1. beryllium aluminum boride (BeAlB) [F-43m]: r2SCAN energy of formation -0.10 eV/atom
2. Cs-Ag-Bi compound Cs2AgBi [Cmcm]: r2SCAN+rVV10 energy of formation -0.43 eV/atom
3. MnInO2(BO3) [P-1]: r2SCAN+U energy of formation -2.11 eV/atom
4. titanium chromium germanide (Ti4Cr2Ge5) [Ibam]: r2SCAN energy of formation -0.49 eV/atom
5. W3O8 [C2/m]: r2SCAN+U energy of formation -2.06 eV/atom; vs lab value: W3O8 (monoclinic): formation enthalpy = -2274 kJ/mol (298 K)
6. indium vanadium oxide (InVO3) [P2/c]: r2SCAN+U energy of formation -2.18 eV/atom
7. Ba2Sb2Te5 [Pnnm]: r2SCAN energy of formation -1.01 eV/atom
8. Sn3O5 [P21/c]: r2SCAN+rVV10 energy of formation -1.81 eV/atom
9. calcium copper zinc nitride (Ca2CuZn2N3) [C2/c], spin polarization neglected: r2SCAN energy of formation -0.51 eV/atom
10. Pd3AgGe [I4/mmm]: r2SCAN energy of formation -0.16 eV/atom
11. lithium niobium telluride (Li3NbTe4) [P-43m]: r2SCAN+rVV10 energy of formation -0.75 eV/atom
12. rubidium cerium mercury oxide (RbCeHgO3) [C2/m]: r2SCAN energy of formation -2.20 eV/atom
13. iron silicide (FeSi3) [Cmcm]: r2SCAN energy of formation -0.09 eV/atom
14. chromium zinc nitride (Cr3ZnN) [P-4m2]: r2SCAN energy of formation -0.31 eV/atom
15. Au-Sn compound Au2Sn3 [P6_3/mmc], spin polarization neglected: r2SCAN energy of formation -0.10 eV/atom
16. Hf2VN4 [C2/m]: r2SCAN+rVV10 energy of formation -1.65 eV/atom